Computed values

formula  system  functional  remark  result
hydroxylated (1̄11) surface of monoclinic ZrO₂ with 2.3 terminal OH/nm², 2.3 bridging OH/nm² and 2.3 H₂O/nm²  band of the bend of OH bonded to Zr (3 modes per cell), cell area 1.3 nm²  DFT-PBEsol  not checked against measurements; rough, from few k-points  integrated IR absorption intensity per cell, summed over both in-plane polarisations 350 km/mol
gas-phase reaction [ZnMeF]2 → 2 ZnMeF  -  r²SCAN-D4//PBE0-D3(BJ)  not checked against measurements  298 K dissociation enthalpy 113.9 kJ mol⁻¹